First-principles data

| crystal | functional | remark | result |
|---|---|---|---|
| single Al atom adsorbed at an A-type, square-microfaceted step of Hf(0001) | transition-state theory on r²SCAN+rVV10 with PBEsol's prefactor | this method missed its lab check on barriers; the slab's magnetism may be an artefact | rate per path of hopping along the step's foot (25 °C) 1500 s⁻¹; rate per path of hopping along the step's foot (100 °C) 130000 s⁻¹; rate per path of hopping along the step's foot (250 °C) 2e+07 s⁻¹; rate per path of hopping along the step's foot (400 °C) 3.4e+08 s⁻¹ |
| a single Au adatom at a close-packed step of Au(100) | transition-state theory on PBEsol with r²SCAN+rVV10's prefactor | the same calculation in r2SCAN+rVV10 missed its lab check on barriers | rate per path of hopping along the step's foot (25 °C) 22000 s⁻¹; rate per path of hopping along the step's foot (100 °C) 920000 s⁻¹; rate per path of hopping along the step's foot (250 °C) 6.5e+07 s⁻¹; rate per path of hopping along the step's foot (400 °C) 6.9e+08 s⁻¹ |
| a single Mg adatom at an A step (with a square microfacet) of Ni(111) | transition-state theory on RPBE | the same calculation in r2SCAN+rVV10 missed its lab check on barriers; only a scale, as the barrier is under 3 kT | rate per path of hopping along the step's foot (400 °C) 2.4e+11 s⁻¹ |
| a single Au adatom at a close-packed step of Nb(110) | transition-state theory on RPBE with PBEsol's prefactor | the same calculation in r2SCAN+rVV10 missed its lab check on barriers; the slab's magnetism may be an artefact | rate per path of hopping along the step's foot (25 °C) 6.7e+06 s⁻¹; rate per path of hopping along the step's foot (100 °C) 8e+07 s⁻¹; rate per path of hopping along the step's foot (250 °C) 1.3e+09 s⁻¹; rate per path of hopping along the step's foot (400 °C) 6.3e+09 s⁻¹ |
| isolated In adatom at a close-packed step edge of Cu(100) | transition-state theory on r²SCAN+rVV10 | this method missed its lab check on barriers | rate per path of hopping along the step's foot (25 °C) 1.7e+09 s⁻¹; rate per path of hopping along the step's foot (100 °C) 7e+09 s⁻¹; rate per path of hopping along the step's foot (250 °C) 3.4e+10 s⁻¹; rate per path of hopping along the step's foot (400 °C) 8.3e+10 s⁻¹ |
| isolated W adatom at the B-type step (triangular microfacet) on Ir(111) | transition-state theory on RPBE with r²SCAN+rVV10's prefactor | the same calculation in r2SCAN+rVV10 missed its lab check on barriers; the search for paths was incomplete; the adatom is metastable, as it's lower once it enters or rearranges the surface; a saddle lies slightly off the traced path; the prefactor is assumed, and may be tenfold off | rate per path of hopping along the step's foot (25 °C) 0.013 s⁻¹; rate per path of hopping along the step's foot (100 °C) 10 s⁻¹; rate per path of hopping along the step's foot (250 °C) 20000 s⁻¹; rate per path of hopping along the step's foot (400 °C) 1.3e+06 s⁻¹ |
| isolated Bi adatom at the B-type step (triangular microfacet) on Ag(111) | transition-state theory on r²SCAN+rVV10 | this method missed its lab check on barriers | rate per path of hopping along the step's foot (25 °C) 340000 s⁻¹; rate per path of hopping along the step's foot (100 °C) 6.9e+06 s⁻¹; rate per path of hopping along the step's foot (250 °C) 2.1e+08 s⁻¹; rate per path of hopping along the step's foot (400 °C) 1.4e+09 s⁻¹ |
| isolated Ni adatom at the B-type step (triangular microfacet) on Pd(111) | transition-state theory on r²SCAN+rVV10 with PBEsol's prefactor | this method missed its lab check on barriers; the slab's magnetism may be an artefact | rate per path of hopping along the step's foot (25 °C) 340000 s⁻¹; rate per path of hopping along the step's foot (100 °C) 8.1e+06 s⁻¹; rate per path of hopping along the step's foot (250 °C) 3e+08 s⁻¹; rate per path of hopping along the step's foot (400 °C) 2.2e+09 s⁻¹ |